Computed values

Formula & Space group & Case & expt. & Functional & Result \\
\hline
Ti3WSi8 & Amm2, no. 38 & - & - & PET-OMAD-S (machine-learned potential) & lowest optical phonon at the zone centre (negative if imaginary) 117.1 cm⁻¹ \\
CuGaOSe & P3m1, no. 156 & - & - & MACE-MPA-0 (machine-learned potential) & lowest optical phonon at the zone centre (negative if imaginary) -39.77 cm⁻¹ \\
Ba2OI2 & Ibam, no. 72 & - & - & MACE-MPA-0 (machine-learned potential) & lowest optical phonon at the zone centre (negative if imaginary) 46.10 cm⁻¹ \\
TiMoAl2 & Pmmm, no. 47 & - & - & MACE-MPA-0 (machine-learned potential) & lowest optical phonon at the zone centre (negative if imaginary) 85.96 cm⁻¹ \\
Li2MgZrO4 & I-4m2, no. 119 & -0.8% uniaxial strain along [001] & - & rigid-ion Morse (force field) & lowest optical phonon at the zone centre (negative if imaginary) -152.8 cm⁻¹ \\
ordered Hg0.25Mg0.75S0.75Se0.25 & P3m1, no. 156 & - & - & PBEsol & lowest optical phonon at the zone centre (negative if imaginary) 30.62 cm⁻¹ \\
TaNb3P4 & Pmm2 & - & - & MACE-MPA-0 (machine-learned potential) & lowest optical phonon at the zone centre (negative if imaginary) 81.79 cm⁻¹ \\
ordered Li3OCl0.5Br0.5 & P4/mmm, no. 123 & +1.2% uniaxial strain along [001] & - & PBEsol+D3(BJ) & lowest optical phonon at the zone centre (negative if imaginary) 125.2 cm⁻¹ \\
CuGaW2O8 & P2 & - & - & PBEsol & lowest optical phonon at the zone centre (negative if imaginary) 99.09 cm⁻¹ \\
zinc-blende GaSb & F-43m & +1.5% uniaxial strain along [111] & - & LDA & lowest optical phonon at the zone centre (negative if imaginary) 222.3 cm⁻¹ \\
TlGaAs2 & P4/mmm & - & - & PET-OMat-S (machine-learned potential) & lowest optical phonon at the zone centre (negative if imaginary) -156.9 cm⁻¹ \\
cubic HfO2 & Fm-3m & - & HfO2 (phase not stated): electronic permittivity = 4 (from refractive index squared), refractive index = 1.95 (infrared) & revPBE & lowest optical phonon at the zone centre (negative if imaginary) 205.8 cm⁻¹; mean electronic relative permittivity 5.280; long-wavelength refractive index (mean over directions) 2.298; birefringence (extraordinary less ordinary index) 0.000 \\